{"formula": "LaIrF6", "sg": "P-31c", "xc": "HSE06 hybrid DFT", "calculated electronic band gap [eV]": 4.63}
{"formula": "Cs2RbHgF6", "sg": "Fm-3m", "xc": "r2SCAN meta-GGA", "⟨μ_spin(Hg)⟩ including induced moments [μ_B]": 0.99}
{"formula": "Zr6Ni16Ga7", "sg": "Fm-3m", "xc": "r2SCAN meta-GGA", "ε2 at 0.5 eV excluding the intraband (Drude) term": 136, "ε2 at 0.75 eV excluding the intraband (Drude) term": 56, "ε2 at 1 eV excluding the intraband (Drude) term": 33, "ε2 at 1.25 eV excluding the intraband (Drude) term": 29, "ε2 at 1.5 eV excluding the intraband (Drude) term": 26, "ε2 at 2 eV excluding the intraband (Drude) term": 23}
{"formula": "HfVF6", "sg": "C2/m", "xc": "r²SCAN+U", "magnitude of ms(V) with SOC [μ_B]": 2.28}
{"formula": "YMg11Ag", "sg": "C2/m", "xc": "r2SCAN meta-GGA", "minimum magnesium–silver bond distance d_min [Å]": 2.86, "nearest-neighbour Mg–Mg distance [Å]": 2.87, "minimum yttrium–magnesium bond distance d_min [Å]": 3.54}
{"formula": "Y5Ni2Al3", "sg": "Cmcm", "xc": "r2SCAN meta-GGA", "Y 4d partial density of states at the Fermi level per eV per Y atom": 0.92, "Ni 3d partial density of states at the Fermi level per eV per Ni atom": 0.40, "Al 3p partial density of states at the Fermi level per eV per Al atom": 0.42}
{"formula": "Sr8In2Sn", "sg": "Immm", "case": "119Sn Mössbauer spectrum", "xc": "r2SCAN meta-GGA", "δIS (Sn, rel. to CaSnO3 or SnO2) [mm/s]": 1.83, "quadrupolar splitting for Sn [mm/s]": 0.65, "electric field gradient Vzz at Sn [×10²¹ V/m²]": -7.74, "electric field gradient asymmetry η at the tin nucleus": 0.19}
{"formula": "MgCuIn", "sg": "P-62m", "xc": "r2SCAN meta-GGA", "colour parameter L*": 88, "CIELAB a*": -1, "b* coordinate in CIELAB colour space": -4, "C*": 4}
{"formula": "Co5Ni7", "sg": "Cmmm", "xc": "r2SCAN meta-GGA", "single-crystal elastic constant C11 [GPa]": 416, "single-crystal elastic constant C12 [GPa]": 81.0, "single-crystal elastic constant C13 [GPa]": 179, "single-crystal elastic constant C22 [GPa]": 409, "single-crystal elastic constant C23 [GPa]": 181, "single-crystal elastic constant C33 [GPa]": 297}
{"formula": "ThI2Br2", "sg": "C2/m", "xc": "r²SCAN+rVV10", "calculated electronic band gap [eV]": 2.96}
{"formula": "BaCu2In3", "sg": "P6/mmm", "xc": "r2SCAN meta-GGA", "E_f [eV/atom]": -0.27}
{"formula": "V2CSe2", "sg": "P-3m1", "xc": "r²SCAN+rVV10", "σ_abs/V for a small spherical nanoparticle in water at λ = 400–700 nm [μm²/μm³]": 11, "σ_abs/V for a small spherical nanoparticle in water at λ = 700–1350 nm [μm²/μm³]": 4.9}
{"formula": "Sr6PdAu2N", "sg": "P21/c", "xc": "r2SCAN meta-GGA", "bare plasma frequency ωpl [eV]": 1.85, "r.m.s. Fermi speed [×10⁵ m/s]": 2.54, "resistivity–mean free path product (ρλ) [×10⁻¹⁶ Ω m²]": 39.3, "ħω_p,min [eV]": 1.61, "ωp,max [eV]": 1.98, "ρ0λ along the best axis [×10⁻¹⁶ Ω m²]": 33.4}
{"formula": "Zr5Ru4Cu", "sg": "P4/mmm", "xc": "r2SCAN meta-GGA", "single-crystal elastic constant C11 [GPa]": 321, "single-crystal elastic constant C12 [GPa]": 105, "single-crystal elastic constant C13 [GPa]": 111, "single-crystal elastic constant C33 [GPa]": 277, "single-crystal elastic constant C44 [GPa]": 65.6, "single-crystal elastic constant C66 [GPa]": 61.8}
{"formula": "Ti2MoSn", "sg": "P4/mmm", "xc": "r2SCAN meta-GGA", "number of electrons in occupied 5p states per Sn atom": 3.1, "normalized first moment of the occupied Sn 5p projected density of states about EF [eV]": -3.51}
{"formula": "Cu3Co9O16", "sg": "Cm", "xc": "r²SCAN+U", "atomic volume [Å³/atom]": 9.4}